With r²SCAN+rVV10, we obtain for Mg3HgO4 (space group Pmn21) a theoretical density of 5.40 g/cm3, an energy above the convex hull of competing phases of 145 meV per atom and a cohesive energy per atom of 4.44 eV per atom. Calculations on Zr2CuSi4 (space group No. 63) with DFT-r2SCAN yield a theoretical density of 5.31 g/cm3, an energy above the convex hull of competing phases of 6 meV per atom, a cohesive energy per atom of 5.45 eV per atom and a DOS at EF of 0.27 per eV per atom. Calculations on N2O (space group Pnma) with r²SCAN+rVV10 yield a theoretical density of 1.68 g/cm3, an energy above the convex hull of competing phases of 191 meV per atom and a cohesive energy per atom of 4.08 eV per atom. When N2O (solid, Pa-3) is measured, the density is 1.605 g/cm³ (78 K). With DFT-r2SCAN, we obtain for Na2ZnGe3 (space group No. 8) a theoretical density of 4.55 g/cm3, an energy above the convex hull of competing phases of 30 meV per atom, a cohesive energy per atom of 2.68 eV per atom and a DOS at EF of 0.17 per eV per atom.